Computed values

| crystal | symmetry | system | theory | remark | calculated band gap [eV] | experiment |
|---|---|---|---|---|---|---|
| HfS2 | - | sheet, +2.25% biaxial strain in its plane | PBE | - | 1.56 | - |
| NaSbO2 | P4mm | - | HSE06@PBE | doubtful: the k-points may have missed a band edge, or a crossing of bands | 1.72 | - |
| Zr4CN3 | R-3m | +1.5% biaxial strain in the (10-10) plane | PBEsol | - | 0.00 | - |
| ferroelectric LiTaO3 | R3c | -0.8% uniaxial strain along [0001] | HSE06@PBE | - | 5.73 | unstrained LiTaO3 (R3c): band gap 4.6 eV |
| 2H-WSe2 | P63/mmc | -3.6% biaxial strain in the (0001) plane, other dimensions held | r2SCAN+D3(BJ)-ATM | - | 1.14 | unstrained WSe2 (P63/mmc): band gap 1.2 eV (indirect) |
| Bi2 Ga1 Tl1 | P-4m2 | cell parameters taken from InGaBi2 | LDA | - | 0.00 | - |
| K6 Nb1 Se16 Ta1 | C2 | (001) biaxial strain, ε = +1% | PBE | - | 0.51 | - |
| Hf1 Ir2 Nb1 O8 | C2/m | +2% [001] uniaxial strain | LDA | - | 0.00 | - |
| Ca1 F6 In1 Li1 | P-31c | - | PBE | - | 5.50 | - |
| rutile tin dioxide | - | (001) biaxial strain, ε = +3% | GW (G0W0@PBE) | - | 2.15 | unstrained SnO2 (P42/mnm): band gap 3.6 eV (0 K) |
| C8 Ge1 Si7 | P3m1 | - | HSE06@PBE | - | 2.89 | - |
| cubic perovskite potassium niobate | - | - | GW (G0W0@PBE) | - | 2.37 | - |